Simulation summary

r²SCAN+rVV10 predicts that K2PbSnTe4 (I-42m) has a mean atoms-in-molecules (AIM) basin volume for K of 21.9 Å3, a mean atoms-in-molecules (AIM) basin volume for Pb of 30.4 Å3, a mean atoms-in-molecules (AIM) basin volume for Sn of 24.4 Å3 and a mean atoms-in-molecules (AIM) basin volume for Te of 46.1 Å3. r²SCAN gives Au6Zn12Sn (R-3m) a lightness in the CIE L*a*b* color space of 91, an a* value of -1, a colour coordinate b* of 0.00 and a chroma C* of 1. r²SCAN gives monoclinic CuMg2Nb2O8 (C2/c) a μ_Cu of 0.70 Bohr magnetons. r²SCAN+rVV10 predicts that triclinic C9H8MnO8 (P-1) has an elastic constant C11 of 47.0 GPa, an elastic constant C12 of 25.4 GPa, an elastic constant C13 of 14.7 GPa, an elastic constant C22 of 61.4 GPa, an elastic constant C23 of 33.9 GPa and an elastic constant C33 of 98.2 GPa. r²SCAN predicts that BaMg9Pt2 (I41/amd) has a Mg–Pt nearest-neighbor distance of 2.80 Å, a minimum Mg–Mg interatomic distance of 2.91 Å and a Ba–Mg nearest-neighbor distance of 3.74 Å. r²SCAN gives rhombohedral Ag2BaMg (R3m) a barium 5p occupation number per atom of 6.0, a normalized first moment of the occupied Ba 5p projected density of states about E_F of -14.55 eV, a silver 4d occupation number per atom of 9.9 and a normalized first moment of the occupied Ag 4d projected density of states about E_F of -5.01 eV. r²SCAN gives tetragonal AuGe2LaRh (P4/nmm) an ε_2^inter(0.5 eV) of 46, an ε_2^inter(0.75 eV) of 37, an ε_2^inter(1 eV) of 30, an ε_2^inter(1.25 eV) of 23, an ε_2^inter(1.5 eV) of 15 and an ε_2^inter(2 eV) of 12. r²SCAN + spin-orbit coupling predicts that monoclinic barium cuprate (C2/m) has an orbital moment μ_L of Cu for spins parallel to [−0.01 1 −0.01] of 0.027 Bohr magnetons and an orbital moment μ_L of Cu for spins parallel to [1 0.02 0.17] of 0.059 Bohr magnetons. r²SCAN gives Na2PuSbS4 (P2/m) an effective electron mass at 6° to the [101] direction of 8.6 m_e, an electron m* (∥ b) of 11 m_e and an effective electron mass at 6° to the [10−1] direction of 31 m_e. r²SCAN gives monoclinic GeLa2Ru2 (C2/c) a La 5d projected DOS at the Fermi level (states/eV per La atom) of 0.26, a La 4f projected DOS at the Fermi level (states/eV per La atom) of 0.035, a Ru 4d projected DOS at the Fermi level (states/eV per Ru atom) of 0.41, a Ge 4s projected DOS at the Fermi level (states/eV per Ge atom) of 0.025 and a Ge 4p projected DOS at the Fermi level (states/eV per Ge atom) of 0.16. r²SCAN+rVV10 predicts that Cu3GaTe4 (R3m) has a density of states at the Fermi energy including spin-orbit interaction of 0.52 per eV per atom. r²SCAN gives Sr3Rh3P (C2/m) a Bader partial charge averaged over Sr sites of 1.28 e, a Bader partial charge averaged over Rh sites of -1.09 e and a Bader partial charge averaged over P sites of -0.57 e. r²SCAN predicts that orthorhombic GaNi2Ta2 (Cmmm) has a gallium 4p occupation number per atom of 2.5 and a normalized first moment of the occupied Ga 4p projected density of states about E_F of -3.68 eV. HSE06 predicts that RbRaNbS4 (P21/m) has a calculated bandgap energy of 3.23 eV. r²SCAN gives CaRh3Ge6 (Cmcm) an absorption cross section per particle volume (C_abs/V) for a small sphere immersed in water, 400 to 700 nm of 13 μm²/μm³ and an absorption cross section per particle volume (C_abs/V) for a small sphere immersed in water, 700 to 1350 nm of 5.7 μm²/μm³. r²SCAN predicts that triclinic CuNi8Pd2 (P-1) has a Ni 3d projected DOS at the Fermi level (states/eV per Ni atom) of 1.17, a Pd 4d projected DOS at the Fermi level (states/eV per Pd atom) of 0.50 and a Cu 3d projected DOS at the Fermi level (states/eV per Cu atom) of 0.28.